| crystal | system | method | remark | result |
|---|---|---|---|---|
| the reaction MoO2Cl2* → MoOCl2* + O* on Si-terminated hexagonal MoSi2(10-11) | - | r²SCAN+rVV10//rev-vdW-DF2 | this method puts whole depositions too far uphill | ΔEr (each adsorbed species calculated separately) -0.38 eV |
| BH3 adsorbate on the clean (111) surface of iridium | undissociated, 0.98 molecules/nm² | r²SCAN+rVV10 | at best metastable, as a reacted form is lower in r2SCAN+rVV10 | substrate deformation energy E_def,sub 0.25 eV; distortion energy of the adsorbate, E_dist,ads 1.37 eV; adsorbate-surface interaction energy relative to the deformed fragments -4.57 eV; dispersion component of the adsorption energy from the nonlocal correlation functional -0.23 eV; change in vibrational zero-point energy (ZPE) due to adsorption -0.01 eV; highest adsorbate harmonic frequency 1837 cm-1 |
| a-InGaZnO4 obtained at a quenching rate of 270 K ps⁻¹ | In atom (bonded to 5 O; to 6 O without the defect; 3.68 Å from the defect) at an O vacancy holding one H (charge -1; as H on metal; the missing O was bonded to 2 In and 2 Zn; nearest metals Zn at 1.9 Å, In at 2.0 Å, In at 2.5 Å, Zn at 2.8 Å and In at 3.5 Å) | LAK on r²SCAN geometries | such values missed their lab check, which had only other elements; a learned potential made the glass; metals trap two of the electrons, and in HSE06 such forms are almost never as stable as charge +1; includes a lasting rearrangement of the glass; the sign means little, as η is near 1 | ¹¹⁵In quadrupole coupling C_Q (eQV_zz/h) 202 MHz |
| α-alane (aluminium hydride) | - | RPBE//rev-vdW-DF2 | not checked against measurements | ΔfG at T = 200 °C, harmonic, referenced to Al(s) + H2(g) at p(H2) = 1 bar 0.330 eV atom⁻¹; ΔfG at T = 300 °C, harmonic, referenced to Al(s) + H2(g) at p(H2) = 1 bar 0.382 eV atom⁻¹; ΔfG at T = 400 °C, harmonic, referenced to Al(s) + H2(g) at p(H2) = 1 bar 0.435 eV atom⁻¹ |